[DFT-PBEsol] Al3GaN2Sb2 (space group P3m1, No. 156) (remark: doubtful: it relaxed to a cell whose proportions differ from the given one's by over 8%): frequency of the lowest Γ-point optical mode (negative values denote imaginary frequencies) = -39.99 cm^-1
[DFT-PBEsol] MgCdZn5O7 (space group R3m): frequency of the lowest Γ-point optical mode (negative values denote imaginary frequencies) = 31.21 cm^-1
[DFT-PBEsol] Sn7Si9 (space group R3m): frequency of the lowest Γ-point optical mode (negative values denote imaginary frequencies) = 23.17 cm^-1
[DFT-PBEsol] NaScS2 (space group R-3m, No. 166), using the ScCuS2 cell parameters: frequency of the lowest Γ-point optical mode (negative values denote imaginary frequencies) = -179.9 cm^-1, one-third of the trace of the high-frequency dielectric tensor = 5.898, polarization-averaged long-wavelength refractive index = 2.429, refractive index difference n_e − n_o = -0.569
[DFT-PBEsol] monoclinic indium tantalate, +0.5% uniaxial strain parallel to [010]: frequency of the lowest Γ-point optical mode (negative values denote imaginary frequencies) = 104.7 cm^-1, one-third of the trace of the high-frequency dielectric tensor = 4.954, polarization-averaged long-wavelength refractive index = 2.226
[DFT-PBEsol] BiBaO2I (space group I4mm, No. 107): frequency of the lowest Γ-point optical mode (negative values denote imaginary frequencies) = 54.45 cm^-1, one-third of the trace of the high-frequency dielectric tensor = 5.884, polarization-averaged long-wavelength refractive index = 2.426, refractive index difference n_e − n_o = -0.275
[rVV10] In2SrI4 (space group C2/m, No. 12), (010) in-plane biaxial strain of -2.4%: frequency of the lowest Γ-point optical mode (negative values denote imaginary frequencies) = 26.28 cm^-1
[MACE-MPA-0 (machine-learned potential)] ZnCd4SSe4 (space group Imm2), +4.5% shear strain between [100] and [010]: frequency of the lowest Γ-point optical mode (negative values denote imaginary frequencies) = 32.48 cm^-1